Computed values

a 6-atom W cluster on bare monoclinic ZrO2(-111), lowest form found, unreacted with the surface
functional: rev-vdW-DF2
remark: the same calculation in r2SCAN+rVV10 missed its lab check; rests on an intact structure that is metastable against reacting with the surface
binding energy per atom against isolated adatoms (positive if bound): 2.99 eV
energy to detach one atom as an isolated adatom: 3.69 eV
energy per atom relative to the bulk metal: 2.65 eV
binding energy per atom against free atoms (positive if bound): 6.09 eV
energy to split into adsorbed clusters of 4 and 2 atoms: 4.39 eV
energy to split into adsorbed clusters of 3 and 3 atoms: 4.90 eV